Calculated properties

Q: What does DD-r²SCANH with spin-orbit coupling give for MgZnSi2P4 (I-4)?
A: The excess of the smallest direct bandgap over the fundamental bandgap at the DD-r2SCANH level is 0.00 eV.